Relaxed structures from a DFT study of F2 adsorbed on bare GaN(10-10)

They can include metastable forms and reference structures, such as a clean host or a free molecule. Learned potentials proposed many of the starting structures, and made any amorphous part.

A slab (F2Ga48N48), relaxed in r2SCAN+rVV10 with the first 48 atoms held:
98
Lattice="10.8451 0 0 -4.9375 9.0948 0 0 0 26" pbc="T T F"
N 8.517 0.959 5
N 0.464 2.475 5
N 3.256 3.991 5
N 6.048 5.507 5
N -2.005 7.022 5
N 0.787 8.538 5
Ga 1.319 0.9 5.248
Ga 4.111 2.416 5.248
Ga 6.903 3.932 5.249
Ga -1.15 5.448 5.248
Ga 1.642 6.963 5.248
Ga 4.434 8.479 5.248
Ga 6.825 0.746 5.797
Ga -1.228 2.262 5.797
Ga 1.564 3.777 5.797
Ga 4.356 5.293 5.797
Ga -3.697 6.809 5.797
Ga -0.904 8.325 5.797
N 3.105 0.939 5.881
N 5.897 2.455 5.882
N -2.155 3.97 5.882
N 0.637 5.486 5.881
N 3.429 7.002 5.881
N -4.624 8.518 5.881
N 7.118 0.207 7.729
N -0.935 1.723 7.729
N 1.857 3.238 7.729
N 4.649 4.754 7.729
N -3.404 6.27 7.729
N -0.612 7.786 7.729
Ga -0.011 0.02 7.779
Ga 2.781 1.536 7.779
Ga 5.574 3.052 7.779
Ga -2.48 4.567 7.779
Ga 0.313 6.083 7.779
Ga 3.105 7.599 7.779
N 1.699 0.199 8.649
Ga 8.215 1.515 8.622
N 4.491 1.715 8.649
Ga 0.163 3.03 8.622
N 7.283 3.232 8.65
Ga 2.955 4.546 8.622
N -0.769 4.747 8.649
Ga 5.747 6.062 8.622
N 2.023 6.262 8.649
Ga -2.306 7.577 8.622
N 4.815 7.778 8.649
Ga 0.486 9.093 8.622
Ga 1.392 0.765 10.49
N 8.519 0.955 10.482
Ga 4.195 2.274 10.5
N 0.463 2.477 10.482
Ga 6.976 3.793 10.509
N 3.259 3.987 10.482
Ga -1.073 5.306 10.509
N 6.052 5.513 10.484
Ga 1.719 6.827 10.509
N -2.003 7.019 10.474
Ga 4.508 8.332 10.5
N 0.781 8.538 10.484
Ga 9.591 2.307 11.345
Ga 1.541 3.824 11.345
Ga 6.804 0.776 11.354
N 3.086 0.951 11.386
N 5.881 2.48 11.401
N 8.669 4.001 11.398
Ga 4.343 5.328 11.354
N 0.622 5.521 11.398
Ga -3.689 6.831 11.379
N 3.417 7.03 11.401
Ga -0.927 8.33 11.379
N -4.624 8.541 11.386
Ga 2.861 1.557 13.238
N 9.921 1.692 13.238
N 1.877 3.212 13.238
Ga 5.836 9.059 13.238
N 7.13 0.181 13.252
Ga 5.594 3.023 13.339
Ga -2.47 4.55 13.34
N 4.664 4.73 13.252
Ga 0.322 6.066 13.34
N -3.382 6.275 13.25
Ga 3.118 7.566 13.339
N -0.627 7.77 13.25
Ga 5.341 0.123 13.889
Ga 8.134 1.661 13.884
Ga 0.09 3.163 13.88
Ga 2.877 4.694 13.884
Ga 5.688 6.199 13.889
N 1.697 0.204 14.023
N 4.492 1.711 14.126
N 7.284 3.235 14.124
N -0.762 4.733 14.094
N 2.02 6.265 14.124
N 4.818 7.775 14.126
Ga -2.3 7.566 14.201
F 1.386 0.775 15.341
F -2.122 7.234 15.913

A slab (F2Ga48N48), relaxed in r2SCAN+rVV10 with the first 48 atoms held:
98
Lattice="10.8451 0 0 -4.9375 9.0948 0 0 0 26" pbc="T T F"
N 8.517 0.959 5
N 0.464 2.475 5
N 3.256 3.991 5
N 6.048 5.507 5
N -2.005 7.022 5
N 0.787 8.538 5
Ga 1.319 0.9 5.248
Ga 4.111 2.416 5.248
Ga 6.903 3.932 5.249
Ga -1.15 5.448 5.248
Ga 1.642 6.963 5.248
Ga 4.434 8.479 5.248
Ga 6.825 0.746 5.797
Ga -1.228 2.262 5.797
Ga 1.564 3.777 5.797
Ga 4.356 5.293 5.797
Ga -3.697 6.809 5.797
Ga -0.904 8.325 5.797
N 3.105 0.939 5.881
N 5.897 2.455 5.882
N -2.155 3.97 5.882
N 0.637 5.486 5.881
N 3.429 7.002 5.881
N -4.624 8.518 5.881
N 7.118 0.207 7.729
N -0.935 1.723 7.729
N 1.857 3.238 7.729
N 4.649 4.754 7.729
N -3.404 6.27 7.729
N -0.612 7.786 7.729
Ga -0.011 0.02 7.779
Ga 2.781 1.536 7.779
Ga 5.574 3.052 7.779
Ga -2.48 4.567 7.779
Ga 0.313 6.083 7.779
Ga 3.105 7.599 7.779
N 1.699 0.199 8.649
Ga 8.215 1.515 8.622
N 4.491 1.715 8.649
Ga 0.163 3.03 8.622
N 7.283 3.232 8.65
Ga 2.955 4.546 8.622
N -0.769 4.747 8.649
Ga 5.747 6.062 8.622
N 2.023 6.262 8.649
Ga -2.306 7.577 8.622
N 4.815 7.778 8.649
Ga 0.486 9.093 8.622
Ga 1.391 0.751 10.5
N 8.508 0.956 10.473
Ga 4.197 2.274 10.5
N 0.463 2.471 10.481
Ga 6.984 3.799 10.502
N 3.26 3.989 10.481
Ga -1.077 5.311 10.512
N 6.055 5.513 10.473
Ga 1.717 6.828 10.512
N -1.995 7.029 10.477
Ga 4.502 8.339 10.502
N 0.776 8.533 10.477
Ga 1.545 3.814 11.347
Ga 6.797 0.751 11.381
N 3.102 0.946 11.368
Ga 9.589 2.287 11.35
N 5.892 2.474 11.371
N 8.676 3.993 11.393
Ga 4.351 5.331 11.35
N 0.621 5.514 11.402
Ga -3.687 6.837 11.381
N 3.417 7.026 11.394
Ga -0.904 8.323 11.439
N 6.207 8.534 11.375
N 7.125 0.181 13.221
N 9.922 1.674 13.239
N 1.885 3.184 13.229
N 4.683 4.716 13.238
N -3.388 6.249 13.22
Ga 2.812 1.472 13.267
Ga 5.616 3.009 13.285
Ga 8.368 4.547 13.334
Ga 3.119 7.586 13.338
N -0.611 7.782 13.281
Ga 5.903 9.055 13.291
Ga 0.31 6.088 13.355
Ga 8.133 1.62 13.895
Ga 0.101 3.135 13.856
Ga 2.901 4.653 13.856
Ga 5.703 6.187 13.896
N 1.718 0.148 13.986
N 4.52 1.67 13.986
N 2.044 6.224 14.049
N 7.291 3.212 14.104
N -0.753 4.708 14.051
N 4.823 7.758 14.106
Ga 5.417 0.024 14.199
Ga -2.325 7.596 14.199
F -2.251 6.953 15.835
F 0.975 8.701 15.835

A slab (F2Ga48N48, net moment 2 μB), relaxed in r2SCAN+rVV10 with the first 48 atoms held:
98
Lattice="10.8451 0 0 -4.9375 9.0948 0 0 0 26" pbc="T T F"
N 8.517 0.959 5
N 0.464 2.475 5
N 3.256 3.991 5
N 6.048 5.507 5
N -2.005 7.022 5
N 0.787 8.538 5
Ga 1.319 0.9 5.248
Ga 4.111 2.416 5.248
Ga 6.903 3.932 5.249
Ga -1.15 5.448 5.248
Ga 1.642 6.963 5.248
Ga 4.434 8.479 5.248
Ga 6.825 0.746 5.797
Ga -1.228 2.262 5.797
Ga 1.564 3.777 5.797
Ga 4.356 5.293 5.797
Ga -3.697 6.809 5.797
Ga -0.904 8.325 5.797
N 3.105 0.939 5.881
N 5.897 2.455 5.882
N -2.155 3.97 5.882
N 0.637 5.486 5.881
N 3.429 7.002 5.881
N -4.624 8.518 5.881
N 7.118 0.207 7.729
N -0.935 1.723 7.729
N 1.857 3.238 7.729
N 4.649 4.754 7.729
N -3.404 6.27 7.729
N -0.612 7.786 7.729
Ga -0.011 0.02 7.779
Ga 2.781 1.536 7.779
Ga 5.574 3.052 7.779
Ga -2.48 4.567 7.779
Ga 0.313 6.083 7.779
Ga 3.105 7.599 7.779
N 1.699 0.199 8.649
Ga 8.215 1.515 8.622
N 4.491 1.715 8.649
Ga 0.163 3.03 8.622
N 7.283 3.232 8.65
Ga 2.955 4.546 8.622
N -0.769 4.747 8.649
Ga 5.747 6.062 8.622
N 2.023 6.262 8.649
Ga -2.306 7.577 8.622
N 4.815 7.778 8.649
Ga 0.486 9.093 8.622
Ga 1.388 0.757 10.489
N 8.511 0.957 10.479
Ga 4.194 2.28 10.489
N 0.464 2.473 10.485
Ga 6.984 3.798 10.501
N 3.258 3.989 10.485
Ga -1.078 5.312 10.509
N 6.053 5.511 10.479
Ga 1.717 6.83 10.509
N -1.998 7.031 10.48
Ga 4.503 8.338 10.5
N 0.777 8.537 10.48
Ga 9.586 2.298 11.347
Ga 1.536 3.829 11.338
Ga 4.343 5.339 11.347
Ga 6.8 0.752 11.378
N 3.098 0.953 11.377
N 5.88 2.473 11.39
N 8.671 3.996 11.397
N 0.619 5.52 11.394
Ga -3.688 6.834 11.378
N 3.418 7.032 11.397
Ga -0.904 8.325 11.423
N -4.63 8.543 11.39
N 7.125 0.187 13.228
Ga 2.784 1.532 13.208
N 9.917 1.694 13.25
N 1.871 3.213 13.248
N 4.669 4.733 13.25
N -3.391 6.253 13.229
Ga 5.647 3.07 13.271
Ga 8.371 4.548 13.339
Ga 0.316 6.076 13.338
Ga 3.118 7.584 13.339
N -0.608 7.78 13.273
Ga 5.841 9.063 13.271
N 1.73 0.128 13.904
Ga 8.122 1.638 13.898
N 4.535 1.651 13.904
Ga 0.071 3.182 13.862
Ga 2.877 4.706 13.862
Ga 5.694 6.207 13.898
N 7.287 3.229 14.134
N -0.771 4.747 14.092
N 2.023 6.264 14.092
N 4.815 7.774 14.134
Ga -2.292 7.539 14.186
Ga 0.51 9.06 14.186
F -2.316 7.154 15.897
F 0.851 8.873 15.896
